Calculated properties

With PBEsol on rescaled r2SCAN geometries, we obtain for O trapped at a vacancy of B in TaB2 [P6/mmm] (O next to 1 B) (remark: not checked against measurements; the real crystal is probably full of vacancies, unlike this ideal one) a binding energy of interstitial O to the vacancy (positive if they attract, without zero-point energy) of 0.70 eV and a binding energy of interstitial O to the vacancy (positive if they attract, with zero-point energy from r2SCAN) of 0.73 eV.
With r²SCAN, we obtain for O bound to the Ti vacancy in titanium silicon carbide [P6₃/mmc] (the lowest of the inequivalent Ti sites, O next to 3 Ti, one Si atom moved from its own site to a site of Ti) (remark: not checked against measurements; the lowest interstitial has a host atom off its site, which may take a high barrier to reach; the lone vacancy reconstructs, with one Si atom moved from its own site to a site of Ti) a binding energy of interstitial O to the vacancy (positive if they attract, without zero-point energy) of 1.38 eV and a binding energy of interstitial O to the vacancy (positive if they attract, with zero-point energy) of 1.38 eV.